First-principles data

Within PET-MAD-S 1.6 (machine-learned potential), Ca3F8Mg (space group No. 221) (remark: doubtful: the cell and its end members may not have kept one structure) is found to have an alloy formation enthalpy from the Fm-3m parent compounds CaF2 and MgF2 of 30.82 meV per atom.
CaF8Mg3 (space group No. 221) was studied in r²SCAN+D4 (remark: doubtful: it includes the strain energy of another functional's geometry), where its alloy formation enthalpy from the Fm-3m parent compounds CaF2 and MgF2 equals 44.84 meV per atom.
Within revPBE, CaF4Mg (space group No. 123) (remark: doubtful: the cell and its end members may not have kept one structure) is found to have an alloy formation enthalpy from the Fm-3m parent compounds CaF2 and MgF2 of 39.41 meV per atom.